We ran HSE06 on DyPN2 [Pmmn] (remark: 4f levels left out) and found that its calculated band gap is 1.72 eV.
When intermetallic Ba2InSn2 [C2/m] is calculated with r²SCAN, the calculated band gap is 0.00 eV.
When NiZnP2O7 [P-1] is calculated with HSE06, the calculated band gap is 5.54 eV.
When the cadmium gallium tin arsenide CdGa2SnAs4 [I-42m] is calculated with GW (G0W0@HSE06), the calculated band gap is 0.77 eV.